| Formula | Space group | System | Functional | Remark | Result |
|---|---|---|---|---|---|
| barium disulfide | C2/c | holes | r²SCAN with spin–orbit coupling | - | Seebeck coefficient at 600 K (doping 1e+18 per cm³) 767 μV/K; Seebeck coefficient at 600 K (doping 1e+19 per cm³) 569 μV/K; Seebeck coefficient at 600 K (doping 1e+20 per cm³) 372 μV/K; Seebeck coefficient at 600 K (doping 1e+21 per cm³) 182 μV/K |
| chalcopyrite magnesium silicon arsenide | I-42d | holes | HSE06 with spin–orbit coupling | - | Seebeck coefficient at 600 K (doping 1e+18 per cm³) 550 μV/K; Seebeck coefficient at 600 K (doping 1e+19 per cm³) 360 μV/K; Seebeck coefficient at 600 K (doping 1e+20 per cm³) 211 μV/K; Seebeck coefficient at 600 K (doping 1e+21 per cm³) 107 μV/K |
| alpha-beryllium sulfate | - | holes | r²SCAN with spin–orbit coupling | The holes are so heavy that they may hop rather than move in bands, which the calculation assumes | Seebeck coefficient at 600 K (doping 1e+18 per cm³) 914 μV/K; Seebeck coefficient at 600 K (doping 1e+19 per cm³) 716 μV/K; Seebeck coefficient at 600 K (doping 1e+20 per cm³) 517 μV/K; Seebeck coefficient at 600 K (doping 1e+21 per cm³) 319 μV/K |
| thallium tetrafluoroaluminate | I4/mcm | holes | r²SCAN with spin–orbit coupling | - | Seebeck coefficient at 600 K (doping 1e+18 per cm³) 750 μV/K; Seebeck coefficient at 600 K (doping 1e+19 per cm³) 552 μV/K; Seebeck coefficient at 600 K (doping 1e+20 per cm³) 354 μV/K; Seebeck coefficient at 600 K (doping 1e+21 per cm³) 162 μV/K |
| S2Se3Sr6Te | C2/m | negative charge carriers (e⁻) | HSE06 with spin–orbit coupling | - | Seebeck coefficient at 600 K (doping 1e+18 per cm³) -577 μV/K; Seebeck coefficient at 600 K (doping 1e+19 per cm³) -380 μV/K; Seebeck coefficient at 600 K (doping 1e+20 per cm³) -192 μV/K; Seebeck coefficient at 600 K (doping 1e+21 per cm³) -52 μV/K |
| Ba3Ge2N2 | P21/m | negative charge carriers (e⁻) | r²SCAN with spin–orbit coupling | The undoped crystal's own electrons and holes change the coefficient by 10 μV/K or more up to 10²¹ per cm³ at 300 K, up to 10²¹ at 600 K and up to 10²¹ at 900 K, and the second set's often at heavier doping and lower temperature too. Those values hang on the overlap, and on giving electrons and holes the same relaxation time. r2SCAN can close a real gap. HSE06 gives these bands no gap | Seebeck coefficient at 600 K (doping 1e+18 per cm³) -14 μV/K; Seebeck coefficient at 600 K (doping 1e+19 per cm³) -14 μV/K; Seebeck coefficient at 600 K (doping 1e+20 per cm³) -13 μV/K; Seebeck coefficient at 600 K (doping 1e+21 per cm³) -8 μV/K |
| CdTe3Zn2 | Cc | holes | r²SCAN with spin–orbit coupling | - | Seebeck coefficient at 600 K (doping 1e+18 per cm³) 556 μV/K; Seebeck coefficient at 600 K (doping 1e+19 per cm³) 359 μV/K; Seebeck coefficient at 600 K (doping 1e+20 per cm³) 175 μV/K; Seebeck coefficient at 600 K (doping 1e+21 per cm³) 57 μV/K |
| orthorhombic Li2NiO2 | - | negative charge carriers (e⁻) | HSE06 with spin–orbit coupling | - | Seebeck coefficient at 600 K (doping 1e+18 per cm³) -734 μV/K; Seebeck coefficient at 600 K (doping 1e+19 per cm³) -536 μV/K; Seebeck coefficient at 600 K (doping 1e+20 per cm³) -339 μV/K; Seebeck coefficient at 600 K (doping 1e+21 per cm³) -160 μV/K |
| AlAs2In | R3m | holes | r²SCAN with spin–orbit coupling | - | Seebeck coefficient at 600 K (doping 1e+18 per cm³) 531 μV/K; Seebeck coefficient at 600 K (doping 1e+19 per cm³) 340 μV/K; Seebeck coefficient at 600 K (doping 1e+20 per cm³) 182 μV/K; Seebeck coefficient at 600 K (doping 1e+21 per cm³) 72 μV/K |
| CaSeF6 | R-3 | electrons | HSE06 with spin–orbit coupling | - | Seebeck coefficient at 600 K (doping 1e+18 per cm³) -794 μV/K; Seebeck coefficient at 600 K (doping 1e+19 per cm³) -595 μV/K; Seebeck coefficient at 600 K (doping 1e+20 per cm³) -397 μV/K; Seebeck coefficient at 600 K (doping 1e+21 per cm³) -202 μV/K |
| antimony trioxide | Pccn | holes | r²SCAN with spin–orbit coupling | - | Seebeck coefficient at 600 K (doping 1e+18 per cm³) 625 μV/K; Seebeck coefficient at 600 K (doping 1e+19 per cm³) 428 μV/K; Seebeck coefficient at 600 K (doping 1e+20 per cm³) 241 μV/K; Seebeck coefficient at 600 K (doping 1e+21 per cm³) 108 μV/K |
| As2CuGa3Te2 | P-4m2 | negative charge carriers (e⁻) | r²SCAN with spin–orbit coupling | The undoped crystal's own electrons and holes change the coefficient by 10 μV/K or more up to 10¹⁸ per cm³ at 600 K and up to 10¹⁹ at 900 K, and the second set's often at heavier doping and lower temperature too. Those values hang on the gap, and on giving electrons and holes the same relaxation time. r2SCAN usually makes a gap too narrow. HSE06 gives these bands a gap of 0.80 eV | Seebeck coefficient at 600 K (doping 1e+18 per cm³) -327 μV/K; Seebeck coefficient at 600 K (doping 1e+19 per cm³) -237 μV/K; Seebeck coefficient at 600 K (doping 1e+20 per cm³) -108 μV/K |